| formula | space group | case | functional | remark | result |
|---|---|---|---|---|---|
| hexagonal Ge2Bi2Te5 | #164 | (0001) biaxial strain, ε = -0.8% | r²SCAN+rVV10 | - | volume per atom 30.9 A^3/atom |
| niobium sulfide (Nb2S5) | #62 | - | MACE-MPA-0 (machine-learned potential) | without LO-TO splitting | maximum zone-center phonon frequency (no LO-TO splitting) 424 cm-1 |